DFT results

Formula; Symmetry; Case; observed; Theory; Remark; Work function [eV]
ZnSiCS; R3m; ultrathin sheet, 3L; -; vdW-DF-C09; doubtful; 3.8
(100) Ta2Se surface; P4/nmm; 8.4-Å-thick slab; -; PBEsol; -; 4.1
(001) rock salt lanthanum phosphide surface; -; 9.1-Å-thick slab; -; PBEsol; -; 3.5
V5S4; I4/m; (110) surface, 12.5 Å film; -; PBEsol; -; 3.6
(110) B2 AlIr surface; Pm-3m; 4.2-Å-thick slab; -; LDA; -; 5.2
(11-20) Al2GaSrAs surface; P3m1; 6.4-Å-thick slab; -; LDA; -; 3.9
FeCo; -; (100) surface slab, thickness ≈ 8 Å; -; LDA; -; 4.1
(110) rutile tungsten dioxide surface; P42/mnm; 14.0-Å-thick slab; WO2 (P21/c): work function 4.95 eV; PBE; -; 5.1
B2CTe; R3m; ultrathin sheet, 2L; -; PBEsol; doubtful; 3.3
(111) fcc silver surface; -; 7.0-Å-thick slab; work function 4.5 eV (single crystal, (111) face, 298 K, UPS secondary electron cutoff); PBE+D3; -; 4.5
L10 NiPt; P4/mmm; (101) surface, 4.3 Å film; -; PBE; -; 5.3
(010) AgAu2Pt3 surface; Amm2; 8.3-Å-thick slab; -; PBEsol; -; 5.1
(11-20) WTaC surface; P3m1; 4.6-Å-thick slab; -; r2SCAN; -; 3.8
(001) rock salt hafnium nitride surface; -; 11.3-Å-thick slab; HfN (Fm-3m): work function 3.7 eV; optB88-vdW; -; 2.4
GeBiSbTe4; R3m; sheet, 2 layers; -; SCAN; doubtful; 4.4
(11-20) InTl surface; R-3m; 10.4-Å-thick slab; -; PBE; -; 3.6
Ca3Sr; Pm-3m; (111) surface, 12.9 Å film; -; r2SCAN+D4; -; 3.0
PtCo; -; (11-20) surface slab, parent-cubic {110} orientation, with a thickness of about 8 Å; -; optB88-vdW; -; 4.8
(110) B1 yttrium bismuthide surface; -; 8.8-Å-thick slab; -; vdW-DF-cx; -; 3.6
Pt2Mo; -; (001) surface slab, thickness ~12 Å, Ag replacing the outermost Pt atoms; -; PBE; -; 4.3
(010) Si3CSn2 surface; Imm2; 5.9-Å-thick slab; -; vdW-DF-cx; -; 4.5
(311) AuGe2 surface; Fm-3m; 9.3-Å-thick slab; -; MS2; -; 4.5
WMo2Si6; C222; (001) surface, 13.2 Å film; -; PBE; -; 4.4
palladium diarsenide; -; (001) surface slab, thickness ~9 Å, Bi replacing the outermost As atoms; -; rVV10; -; 4.5
Ru; Fm-3m; (111) surface, 8.7 Å film; Ru (hcp, P63/mmc): work function 4.52 eV (photoelectric); PBEsol; -; 5.0
(110) B3 aluminum antimonide surface; -; 6.5-Å-thick slab; work function 4.86 eV (single crystal, (110) face, 300 K); r2SCAN; -; 5.1
CdScMgSr; -; (110) surface slab, thickness ≈ 8 Å; -; PBEsol; -; 3.2
(110) fcc palladium surface; -; 9.6-Å-thick slab; work function 5.07 eV (single crystal, (110) face, recommended from several methods); PBEsol; -; 5.0
antimony sulfide; -; iodine substituting for sulfur (I_S) (6-fold site) in a sheet, 16.7% I-doped, at an in-plane biaxial strain of -0.5%; -; HSEsol; doubtful; 5.3
(100) ordered Hf0.75Zr0.25N surface; Imm2; 4.7-Å-thick slab; -; PBE; -; 3.2
FeB-type TiSi; Pnma; (100) surface, 6.5 Å film; -; PBE; doubtful; 3.0
(010) PdPtGe2 surface; Pmc21; 18.5-Å-thick slab; -; r2SCAN; -; 4.7